TiN(111) with a full O layer on the sites of the next N layer and one third of the O terminated by H, versus amorphous SiO2 (4.1 OH/nm²), initial uptake of bis(cyclopentadienyl)dihydridomolybdenum with no inhibitor, precursor pressure at the surface 10 Pa by transition-state theory on r2SCAN+rVV10 (no better than guessing on published processes) (remark: this method missed its lab check on sticking probabilities; first steps on ideal surfaces, not a film's selectivity; one patch of a glass that a learned potential made; the limits are for a further step that takes 1 s or no time; the slab has a lower form; this approach missed its lab check on selectivity; uptake on SiO2 may be too high; uptake on oxidised TiN is rough) -> lower limit of log10 of the uptake rate on oxidised TiN over that on SiO2 (150 °C) -9.4, lower limit of log10 of the uptake rate on oxidised TiN over that on SiO2 (250 °C) -3.6, upper limit of log10 of the uptake rate on oxidised TiN over that on SiO2 (150 °C) -1.9, upper limit of log10 of the uptake rate on oxidised TiN over that on SiO2 (250 °C) -1.5